First-principles data

Q: What does transition-state theory on rev-vdW-DF2//r2SCAN+rVV10 give for the reaction O-[C5H13O2Si]* + MoF6 → O-MoF5* + [C5H13O2Si]F at a full inhibitor layer of trimethoxy(propyl)silane (bound by Si(nPr)(OMe)3 + H* → SiC5H13O2* + CH4O; 2.8 per nm²), less one molecule per cell, on amorphous SiO2 with 4.1 OH per nm² (1.45 nm² cell, gas at 10 Pa) (remark: not checked against measurements; from a constrained structure, not a true saddle; one patch of a glass that a learned potential made; the separated products may be too high; the slab has a lower form; with estimated vibrations)?
A: The lg(r_net / s⁻¹) per site, competing pathways excluded, T = 250 °C is -15.2, the lg(r_net / s⁻¹) per site, competing pathways excluded, T = 400 °C is -11.9 and the lg(r_net / s⁻¹) per site, competing pathways excluded, T = 550 °C is -9.8.